At the r2SCAN meta-GGA level, PbCuOTe (No. 129) shows a B_0 of 27 GPa.
At the r2SCAN meta-GGA level, Ba7SrBi4Al4O24 (P-43m) shows a B_0 of 147 GPa.
According to r2SCAN meta-GGA, Na3Li29Cu10Al22 (I-43m) has a B_0 of 52 GPa.
At the r²SCAN+U level, chromium(III) vanadate (CrVO4) (No. 74) shows a B_0 of 150 GPa. Experimentally, CrVO4 (CrVO4-type, Cmcm) has a bulk modulus of 63 GPa.